r²SCAN gives Y6RhO12 (R-3) a B/G of 2.27, a speed of sound (longitudinal) of 6.72 km s⁻¹, a transverse sound velocity of 3.54 km s⁻¹, a Debye-averaged speed of sound of 3.96 km s⁻¹, a T_Debye of 496 K and a κL,min of 1.4 W/m·K.
r2SCAN+rVV10 predicts that C16H17ClO2Sn (Cc) has a B/G of 2.32, a speed of sound (longitudinal) of 3.25 km s⁻¹, a transverse sound velocity of 1.70 km s⁻¹, a Debye-averaged speed of sound of 1.90 km s⁻¹, a T_Debye of 258 K and a κL,min of 0.77 W/m·K.
r²SCAN predicts that N2O11Sr2Ti6 (Cm) has a B/G of 2.19, a speed of sound (longitudinal) of 7.33 km s⁻¹, a transverse sound velocity of 3.90 km s⁻¹, a Debye-averaged speed of sound of 4.36 km s⁻¹, a T_Debye of 560 K and a κL,min of 1.6 W/m·K.
r2SCAN+U predicts that F6In2Mn (P-1) has a B/G of 2.22, a speed of sound (longitudinal) of 4.26 km s⁻¹, a transverse sound velocity of 2.26 km s⁻¹, a Debye-averaged speed of sound of 2.52 km s⁻¹, a T_Debye of 313 K and a κL,min of 0.85 W/m·K.
r²SCAN predicts that Ba2AgBiO6 (C2/m) has a B/G of 2.92, a speed of sound (longitudinal) of 3.96 km s⁻¹, a transverse sound velocity of 1.92 km s⁻¹, a Debye-averaged speed of sound of 2.16 km s⁻¹, a T_Debye of 256 K and a κL,min of 0.69 W/m·K.
r²SCAN predicts that Rb2Zn(H2P2O7)2·2H2O (P-1) has a B/G of 1.90, a speed of sound (longitudinal) of 3.80 km s⁻¹, a transverse sound velocity of 2.11 km s⁻¹, a Debye-averaged speed of sound of 2.35 km s⁻¹, a T_Debye of 306 K and a κL,min of 0.85 W/m·K.
r²SCAN gives Au6Pd2Ta (C2/m) (remark: metallic, and in good metals electrons carry most of the heat) a B/G of 4.61, a speed of sound (longitudinal) of 3.53 km s⁻¹, a transverse sound velocity of 1.45 km s⁻¹, a Debye-averaged speed of sound of 1.64 km s⁻¹, a T_Debye of 190 K and a κL,min of 0.54 W/m·K.
r²SCAN predicts that AlCCr3 (Pm-3m) (remark: metallic, and in good metals electrons carry most of the heat) has a B/G of 1.16, a speed of sound (longitudinal) of 8.08 km s⁻¹, a transverse sound velocity of 5.11 km s⁻¹, a Debye-averaged speed of sound of 5.62 km s⁻¹, a T_Debye of 726 K and a κL,min of 1.9 W/m·K.